compound  case  theory  remark  result
free-standing HfO<sub>2</sub> slab (parent phase: tetragonal P42/nmc, orientation: (101), cation layers: 5)  planes indexed using lattice constants 3.6, 3.6, 5.2 Å, surface oxygen replaced by NH, 4 on each face of the 45 Å² cell  r2SCAN+rVV10  not checked against measurements; it may have no barrier to the lower form; sensitive to the arrangement of H; only metastable; the k-mesh can miss a band edge  ionisation potential averaged over the two faces 4.92 eV; mean electron affinity of the two faces 0.97 eV; calculated energy band gap (counting any surface states) 3.95 eV
gaseous CHF2CF2CH2F  name: 1,1,2,2,3-pentafluoropropane  B2GP-PLYP-D3(BJ)//ωB97X-D3(BJ)  -  vertical IE 12.45 eV; adiabatic ionization energy 11.31 eV
isolated H⁰–Cu⁰ atom pair  most stable electronic state found, E = 0 for the dissociated atoms  scalar-relativistic CCSD(T)  not checked against measurements  interaction potential at an internuclear distance of 0.25 Å 398.0 eV; interaction potential at an internuclear distance of 0.3 Å 254.7 eV; interaction potential at an internuclear distance of 0.35 Å 168.1 eV; interaction potential at an internuclear distance of 0.4 Å 114.2 eV; interaction potential at an internuclear distance of 0.45 Å 79.57 eV; interaction potential at an internuclear distance of 0.5 Å 56.63 eV
(21-30)-plane 180° domain wall of wz-CdS  IDB* model, kink interval 2½ cells, step mechanism: kink motion  r2SCAN+rVV10  not checked against measurements; small changes of the gap are unreliable  calculated energy band gap (of a single domain, on the supercell's k-mesh) 1.61 eV; calculated energy band gap (with the walls, on the supercell's k-mesh) 1.63 eV; E<sub>VBM</sub> − E<sub>VBM</sub>(single domain) 0.01 eV; conduction band minimum relative to that of a single domain 0.03 eV
layered hexagonal (held flat) GaN with B on 8.33% of the cation sites  clamped to the wurtzite phase's (0001) plane at -2% biaxial strain, one quasi-random Ga44B4N48 cell  HSE06 on r2SCAN+rVV10 geometries  this method missed its lab check  calculated energy band gap (counting any defect levels) 3.34 eV
bare, unpassivated (10-10) AlN  O atom (in OH; bonded to H, and to Al of the surface) of reacted H2O (split into OH (on Al) and H (on N)), surface coverage 1.08 nm⁻²  r2SCAN on r2SCAN+rVV10 geometries  other products may be lower  Bader charge on O in the ground state -1.47 e; Bader atomic charge q(O) in the core-hole final state, hole charge counted -0.84 e; Bader electron gain ΔN of the adsorbate in response to core ionization (overestimates the transferred charge) 0.17
bare Cu(111) surface  reaction Ru(EtCp)2 → C14H17Ru* + H* (by C-H scission; Ru(EtCp)2 = bis(ethylcyclopentadienyl)ruthenium) at a full inhibitor layer of 3-hexyne (bound by hexyne → C6H9* + ½ H2; 2.7 per nm²), less one molecule per cell,, supercell area 1.48 nm², p<sub>gas</sub> = 10 Pa  transition-state theory on rev-vdW-DF2//r2SCAN+rVV10  not checked against measurements; the inhibitors move aside, over an unknown barrier; with estimated vibrations  Arrhenius parameter E<sub>a</sub> for the rate constant from the adsorbed state at 250 °C 1.58 eV; log10 of the first-order rate constant for reaction of the adsorbed species, in s⁻¹, at 250 °C -1.3; log10 of the rate constant of the reverse reaction in s⁻¹ at 250 °C 5.0; log10 γ (γ = reaction probability per collision) at 250 °C -12.1
Zn-substituted GaAs (F-43m, 3.7% Zn occupancy on the Ga site, 8.1×10²⁰ cm⁻³)  periodically repeated neutral dopants, lattice constants fixed at the undoped r2SCAN values, no SOC  LAK on r2SCAN geometries  the same calculation in HSE06 missed its lab check  absorption-edge blueshift of the pristine host in the rigid-band approximation (RBA) at equivalent hole doping 0.454 eV; conductivity effective mass of the undoped host with the same number of holes in the rigid-band model 0.431 m_0; unscreened plasmon energy of the undoped host at matched hole density in the rigid-band approximation (RBA) 1.61 eV
organosilicate glass (SiCOH) with one methyl group to three Si (modelled as Si30C10O55H30)  reaction Si-O + NH3 → Si-NH2 + H-O of one molecule with one Si-O bond, at the bond with the lowest transition state found  PBE0-D3(BJ) on r2SCAN+rVV10 geometries  barely checked against measurements; the glass is a bond-switching model; probably about 0.2 eV too low, to judge by coupled cluster on molecules  barrier to reaction from the molecule's energetically most favourable state beside the bond 0.98 eV
gaseous MgBr  name: magnesium monobromide  r2SCAN-D4//ωB97X-D3(BJ)  not checked against measurements  vertical IE 7.75 eV; adiabatic ionization energy 7.69 eV; vertical EA 1.33 eV; EA (adiabatic) 1.46 eV; negative-ion vertical detachment energy 1.58 eV
single Re atom on freestanding pristine monolayer InSe  -  rev-vdW-DF2 on r2SCAN+rVV10 geometries  not checked against measurements; may not be converged; a trap on the path costs more to leave  E<sub>b</sub> for penetration through the sheet, from the landing site 0.17 eV
amorphous SiO<sub>2</sub> with 4.1×10¹⁴ OH/cm²  reaction O-H* + (O)2Zr(NMe2)2* → (O)3Zr(NMe2)* + HNMe2 (later ligand exchange; following O-H* + Zr(NMe2)4 → O-Zr(NMe2)3* + HNMe2 and then O-H* + O-Zr(NMe2)3* → (O)2Zr(NMe2)2* + HNMe2; the grafted Zr is bonded to two O of the surface), 1.45 nm² simulation cell  r2SCAN+rVV10  not checked against measurements; one patch of a glass that a learned potential made  ΔE<sub>rxn</sub> (separated products, best site found) 0.04 eV